Task: estimate the r2SCAN+rVV10 result for a film of cubic VH2(111) on cubic HoTl(111).
Answer: work of separation 1.76 J/m², shortest distance across 2.34 Å and contact potential 1.48 eV

Q: What does dielectric-dependent PBE0 give for the Al2Mg2O5/ML MoTe2 heterojunction (remark: a learned potential made the glass; this method failed its lab check)?
A: The calculated insulator gap is 6.593 eV.

Q: What does HSE06 with spin–orbit coupling give for In0.5625Ga0.4375P/Si0.09375Ge0.90625 on Ge(110) (remark: this method failed a lab check: barrier for electrons)?
A: The electron barrier from the first layer into the second is -0.187 eV.

Q: What does r2SCAN+rVV10 give for I4/mmm Mn3Ga(001) on P-6m2 MoP(0001)?
A: The work of separation is 4.79 J/m², the shortest distance across is 2.53 Å and the contact potential is -0.02 eV.